- NbNi2Al (P63/mmc): LDA (VWN) density of states within about 0.4 eV of the Fermi energy 0.582 states/eV per atom
- Al2In3NP4 (Cm), Se on the P site (next to 1 Al and 3 In), 1/12 substitution: HSE06 calculated largest Eg near the Fermi energy 0.865 eV, calculated energy gap between occupied and unoccupied states 0.000 eV
- Ga6N3As2Sb (Cm), Fe substituting for Ga (site 4 of 6), 1 in 18: PBEsol substitution energy 0.66 eV
- RbCdIrCl6 (P312), (11-20) surface, 6.5 Å film: TASK electron affinity χ 4.92 eV